Calculated properties

At the r2SCAN with HSE06 band edges level, antisite aluminum on the cadmium sublattice (Al_{Cd}) in tetragonal AgAlCd2S4 (I-42m) shows an ε(+1/0) − E_v of 2.43 eV and an E_c − ε(+1/0) of 0.04 eV.
According to DFT-r2SCAN, the (0001) surface plane of hexagonal CuNd3S7Sn (P63) (top layer half a layer of S, then S, from the bulk band edges) (remark: 4f levels left out) has an electron affinity χ of 3.54 eV.
According to r2SCAN with HSE06 band edges, a substitutional chromium impurity at the vanadium site (Cr_{V}) in t-LaO4V (remark: Its formation energy is below zero at every Fermi level, so either the crystal takes up this defect in bulk, or a competing phase that would limit it isn't listed) has an emission bandwidth at room temperature for hole capture by a center of charge 0 of 0.73 eV.
At the r2SCAN with HSE06 band edges level, a substitutional nitrogen impurity at the oxygen site (N_{O}) in tetragonal CdMg2O4Zn (I-42m) (growth conditions giving the lowest defect formation energy) shows an E_form (E_F at midgap) of 3.69 eV.
According to r2SCAN with HSE06 band edges, antisite zirconium on the palladium sublattice (Zr_{Pd}) in monoclinic Bi2O6PdZr (C2) (remark: further charges may be stable) has an ε(+2/+1) − E_v of 1.76 eV and an E_c − ε(+2/+1) of 0.85 eV.
According to DFT-HSE06, Si on Zn's site next to a vacancy of O in wurtzite ZnO (P63mc) (remark: Si_Zn–v_O(+4) may not be converged) has a metastable ε(+4/+3) − E_v of 1.59 eV and a metastable E_c − ε(+4/+3) of 0.94 eV.
According to DFT-r2SCAN, the (101) surface plane of orthorhombic BiClMnS2 (Pnma) (top layer Cl, then S, from the bulk band edges) has an electron affinity χ of 3.90 eV.
At the DFT-HSE06 level, the (110) surface of LaNiB3O7 (Cmme) (ending in half a plane of BO over O, from the bulk band edges) shows an IP of 8.17 eV.
According to r2SCAN+rVV10 with HSE06 band edges, a substitutional lithium impurity at the strontium site (Li_{Sr}) in rhombohedral CaSeSrTe (R3m) (growth conditions giving the lowest defect formation energy) (remark: further charges may be stable) has an E_form (E_F at midgap) of 0.19 eV.
At the DFT-HSE06 level, the (010) surface of CrTi2O5 (P-1) (ending in O over O and 2 Ti, from the bulk band edges) shows an IP of 5.21 eV.
According to DFT-r2SCAN, a neutral aluminum vacancy (V_{Al}) in ε-Al8Fe5 (24g (0.19, 0.19, 0.46), aluminum-rich growth) has an energy of formation with atoms fixed at their unrelaxed positions of 1.75 eV and a Δμ_tot of 0.0 Bohr magnetons.
At the DFT-HSE06 level, the fluorine-fluorine pair (F_{O}–F_{O}) in quartz (O2Si) (P3221) shows an ε(+2/0) − E_v of 3.37 eV, an E_c − ε(+2/0) of 4.41 eV, an ε(0/-2) − E_v of 7.11 eV and an E_c − ε(0/-2) of 0.68 eV.
According to r2SCAN with HSE06 band edges, a substitutional fluorine impurity at the selenium site (F_{Se}) in tetragonal AgCuGa2Se4 (I-4) has an ε(+1/-1) − E_v of 1.06 eV and an E_c − ε(+1/-1) of 0.25 eV.
At the DFT-r2SCAN level, the lithium-germanium pair (Li_{Al}–Ge_{Al}) in AlN shows a ΔE relative to the closest pair (lowest found, q = -1, d = 4.37 Å) of 0.37 eV.
At the DFT-r2SCAN level, the (100) surface plane of orthorhombic Rh3Si4 (Pnma) (top layer Rh, then Si) shows a specific surface energy of 1.79 J m⁻².
According to DFT-r2SCAN, the (100) surface plane of orthorhombic Cu2In2O5 (Pna21) (top layer half a layer of O, then Cu, In, half a layer of O, O, 2 O, In, Cu, Cu, In, 2 O, O, 2 O, In, Cu, Cu, In, 2 O and O) has an energy separation of unfilled surface states below the conduction-band bottom of 0.24 eV and a direction-averaged surface stress (tensile positive) of 0.3 N/m.
According to r2SCAN with HSE06 band edges, antisite sulfur on the arsenic sublattice (S_{As}) in rhombohedral AsGaSZn (R3m) (growth conditions giving the lowest defect formation energy) has an E_form (E_F at midgap) of 0.48 eV.
According to DFT-r2SCAN, the (103) surface of La2NiAl4Ge2 (I4/mmm) (ending in La over Al) has a direction-averaged surface stress (tensile positive) of 1.4 N/m.
At the DFT-HSE06 level, a tellurium interstitial (Te_{i}) in tetragonal Al2BaTe4 (P4/nbm) shows an ε(+2/+1) − E_v of 1.23 eV, an E_c − ε(+2/+1) of 1.02 eV, an ε(+1/0) − E_v of 1.24 eV, an E_c − ε(+1/0) of 1.02 eV, an ε(0/-1) − E_v of 1.73 eV and an E_c − ε(0/-1) of 0.52 eV.
According to r2SCAN with HSE06 band edges, a substitutional nitrogen impurity at the sulfur site (N_{S}) in monoclinic CdCu2SSe3Si (Cm) (growth conditions giving the lowest defect formation energy) has a defect formation energy ΔH_D,q (q = 0, E_F = E_V) of 3.33 eV and a defect formation energy ΔH_D,q (q = -1, E_F = E_V) of 3.42 eV.
At the DFT-r2SCAN level, the (010) surface of HfZrO4 (Cmmm) (ending in O over HfZrO2) shows an E_SS − E_V (filled surface states) of 0.27 eV and a direction-averaged surface stress (tensile positive) of 1.3 N/m.
According to r2SCAN+U+rVV10, NiSeO3 (C2/m) has a bulk layer spacing d of 5.67 Å and a shortest interlayer contact of 3.20 Å.
According to DFT-r2SCAN, the (010) surface plane of monoclinic C5NbTi5 (C2/m) (top layer C5NbTi5, then C5NbTi5) has a shift of the outer Nb atoms toward the vacuum, relative to the slab midplane of -0.12 Å and a shift of the outer C atoms toward the vacuum, relative to the slab midplane of 0.05 Å.
At the DFT-r2SCAN level, the (001) surface of Sr3Al2Sn2 (Immm) (ending in Sr over Sn) shows a vacuum work function of 2.01 eV.
At the DFT-HSE06 level, Si on P's site in CdP2 (Pna21) (site 4a at 0.12 0.44 0.35) shows an ε(+1/0) − E_v of 0.19 eV, an E_c − ε(+1/0) of 1.92 eV, an ε(0/-1) − E_v of 0.66 eV and an E_c − ε(0/-1) of 1.45 eV.
At the DFT-r2SCAN level, monoclinic Ca4Fe9O17 (C2) shows a nearest-neighbour bond length d(Fe–O) of 1.86 Å and a nearest-neighbour bond length d(Ca–O) of 2.26 Å.
According to DFT-r2SCAN, the (100) surface plane of A15 AuV3 (top layer half a layer of V, then V2Au) has an atom-projected moment m of the V atoms closest to the surface of 1.94 Bohr magnetons.
According to DFT-r2SCAN, a random alloy of Ga0.35In0.65TaO4 (P2/c) has a heat of formation of -2.64 eV/atom.
At the DFT-HSE06 level, the scandium-nitrogen pair (Sc_{Si}–N_{C}) in 4H-CSi shows a pairing energy for N_{C} (q = +1) + Sc_{Si} (q = -1) -> (N_{C}-Sc_{Si}) (q = 0) (positive means attraction) of 1.46 eV.
According to DD-RSH-CAM, a substitutional nitrogen impurity at the sulfur site (N_{S}) in monoclinic CaGa3LaS7 (P21) (2a position with (x, y, z) = (0.3, 0.62, 0.73)) (remark: further charges may be stable) has an ε(+1/0) − E_v of 0.68 eV, an E_c − ε(+1/0) of 3.27 eV, an ε(0/-1) − E_v of 0.81 eV and an E_c − ε(0/-1) of 3.14 eV.
At the HSE06 on a learned potential's paths level, zinc vacancy (V_{Zn}) diffusion in hexagonal SeZn (ion charge: 2, path: the easiest) shows a migration energy barrier of 1.25 eV.
At the r2SCAN with HSE06 band edges level, an yttrium vacancy (V_{Y}) in Gd2S3-type O3Y2 (on the 4c site with fractional coordinates (0.18, 0.25, 0.2)) (remark: further charges may be stable) shows a ZPL energy for electron capture by the -2 charge state of 3.10 eV, a reorganization energy for electron capture by the q = -2 defect of 1.28 eV, a mean phonon energy E_ph for capture of an electron by the -2 charge state of 52 meV, a HR factor S, lower limit (e⁻ capture, charge state -2) of 24.5, a classical activation energy for non-radiative electron capture by a centre of charge -2 of 0.65 eV and a PL peak position for radiative electron capture by the -2 charge state of 1.82 eV.